First-principles data

The neutral V_Cd defect (site 1 of 3) in ordered Cd0.75Zn0.25Te [Pm] (32-atom cell, from the pure elements) was studied in GGA-PBEsol, where its formation energy E_f equals 2.32 eV.
Within GGA-PBEsol, a neutral Fe vacancy (14-fold site) in Fe6BSi2 [P31m] (27-atom cell, from the pure elements) is found to have a formation energy E_f of 2.12 eV.
Within HSE, a neutral Rh-on-Al antisite (next to 6 Al, 3 Co, 1 Cu and 1 Rh) in RhCoCu2Al6 [P3m1] (30-atom cell, from the pure elements) (remark: doubtful: it includes the strain energy of another functional's geometry) is found to have a formation energy E_f of 1.04 eV.
The neutral V_N defect (site 1 of 7) in GaAl7N7As [Pm] (32-atom cell, from the pure elements) was studied in r²SCAN, where its formation energy E_f equals 5.94 eV.